Computed values

With r2SCAN, we obtain for tetragonal tantalum monoboride [No. 141] a mass per unit volume of 14.18 g cm⁻³, an energy above the lowest-energy combination of other phases of 22 meV atom⁻¹, a cohesive energy of the solid of 7.94 eV/atom and a density of states at the Fermi level of 0.22 per eV per atom. Experiment gives TaB (CrB type, Cmcm) a density of 14 g/cm³ (pycnometer).

With r2SCAN+rVV10, we obtain for hexagonal La2Th3Sn3B [No. 193] a mass per unit volume of 8.57 g cm⁻³, an energy above the lowest-energy combination of other phases of 24 meV atom⁻¹, a cohesive energy of the solid of 5.61 eV/atom and a density of states at the Fermi level of 0.49 per eV per atom.

With r2SCAN, we obtain for Hg2(CN2)Cl2 [P21/c] a mass per unit volume of 5.96 g cm⁻³, an energy above the lowest-energy combination of other phases of 296 meV atom⁻¹ and a cohesive energy of the solid of 3.07 eV/atom.

With r2SCAN, we obtain for orthorhombic RbCu2VS4 [No. 40] a mass per unit volume of 3.54 g cm⁻³, an energy above the lowest-energy combination of other phases of -19 meV atom⁻¹ and a cohesive energy of the solid of 4.11 eV/atom.

With PBEsol, we obtain for orthorhombic ScCrC2 [No. 59] a mass per unit volume of 5.05 g cm⁻³ and a density of states at the Fermi level of 0.36 per eV per atom.

Calculations on monoclinic ordered CsSn0.5Ge0.5Br3 [No. 11] with r2SCAN+rVV10 yield a mass per unit volume of 4.15 g cm⁻³, an energy above the lowest-energy combination of other phases of 35 meV atom⁻¹ and a cohesive energy of the solid of 3.08 eV/atom.

With r2SCAN, we obtain for orthorhombic Na3Al2As3 [No. 59] a mass per unit volume of 3.25 g cm⁻³, an energy above the lowest-energy combination of other phases of 24 meV atom⁻¹ and a cohesive energy of the solid of 3.01 eV/atom.

With r2SCAN+rVV10, we obtain for rhombohedral AuSn2P [No. 166] a mass per unit volume of 8.86 g cm⁻³, an energy above the lowest-energy combination of other phases of 16 meV atom⁻¹, a cohesive energy of the solid of 3.66 eV/atom and a density of states at the Fermi level of 0.29 per eV per atom.

Calculations on monoclinic caesium disulfate [No. 5] with r2SCAN yield a mass per unit volume of 2.92 g cm⁻³, an energy above the lowest-energy combination of other phases of 19 meV atom⁻¹ and a cohesive energy of the solid of 4.26 eV/atom.

Calculations on rhombohedral Rb2Ca(TeO3)2 [No. 166] with r2SCAN yield a mass per unit volume of 4.37 g cm⁻³, an energy above the lowest-energy combination of other phases of 12 meV atom⁻¹ and a cohesive energy of the solid of 4.13 eV/atom.

Calculations on MgSbO(BO3) [Pnma] with r2SCAN+rVV10 yield a mass per unit volume of 4.30 g cm⁻³, an energy above the lowest-energy combination of other phases of 17 meV atom⁻¹ and a cohesive energy of the solid of 5.54 eV/atom.

With BEEF-vdW, we obtain for orthorhombic K3TlO2 [No. 45] a mass per unit volume of 3.93 g cm⁻³.

With r2SCAN, we obtain for LaTa2O5N [P4/mmm] a mass per unit volume of 7.88 g cm⁻³, an energy above the lowest-energy combination of other phases of 104 meV atom⁻¹ and a cohesive energy of the solid of 7.28 eV/atom.

With r2SCAN, we obtain for trigonal LiAsTe2 [No. 156] a mass per unit volume of 4.96 g cm⁻³ and a cohesive energy of the solid of 2.61 eV/atom.

Calculations on cubic Na2HgF4 [No. 227] with r2SCAN yield a mass per unit volume of 5.12 g cm⁻³ and a cohesive energy of the solid of 3.21 eV/atom.

With r2SCAN+rVV10, we obtain for tetragonal AgAlGeSe4 [No. 82] a mass per unit volume of 4.88 g cm⁻³, an energy above the lowest-energy combination of other phases of 11 meV atom⁻¹ and a cohesive energy of the solid of 3.64 eV/atom.

With r2SCAN+rVV10, we obtain for monoclinic Li5SbO5 [No. 12] a mass per unit volume of 3.73 g cm⁻³ and a cohesive energy of the solid of 4.36 eV/atom.

Calculations on orthorhombic LiSr2Sn3 [No. 59] with PBE yield a mass per unit volume of 4.91 g cm⁻³, an energy above the lowest-energy combination of other phases of 2 meV atom⁻¹, a cohesive energy of the solid of 2.96 eV/atom and a density of states at the Fermi level of 0.34 per eV per atom.

Calculations on orthorhombic K2NiPt2Te4 [No. 69] with r2SCAN+rVV10 yield a mass per unit volume of 6.55 g cm⁻³, an energy above the lowest-energy combination of other phases of 78 meV atom⁻¹ and a cohesive energy of the solid of 3.81 eV/atom.

With r2SCAN+rVV10, we obtain for monoclinic Ti2O3(C2O4) [No. 12] a mass per unit volume of 3.03 g cm⁻³, an energy above the lowest-energy combination of other phases of 76 meV atom⁻¹ and a cohesive energy of the solid of 6.44 eV/atom.

With PBE, we obtain for orthorhombic indium titanate [No. 44] a mass per unit volume of 5.32 g cm⁻³, an energy above the lowest-energy combination of other phases of 49 meV atom⁻¹ and a cohesive energy of the solid of 5.26 eV/atom. In the lab, In2TiO5 (Pnma) shows a density of 6280 kg/m³.

With r2SCAN, we obtain for trigonal NiZrS2 [No. 156] a mass per unit volume of 5.23 g cm⁻³, an energy above the lowest-energy combination of other phases of -6 meV atom⁻¹ and a cohesive energy of the solid of 5.44 eV/atom.

With r2SCAN, we obtain for rhombohedral SrHgO2 [No. 166] a mass per unit volume of 6.58 g cm⁻³, an energy above the lowest-energy combination of other phases of -161 meV atom⁻¹ and a cohesive energy of the solid of 3.84 eV/atom.

With r2SCAN, we obtain for orthorhombic Y2B3H [No. 63] a mass per unit volume of 4.79 g cm⁻³, a cohesive energy of the solid of 5.47 eV/atom and a density of states at the Fermi level of 0.251 per eV per atom.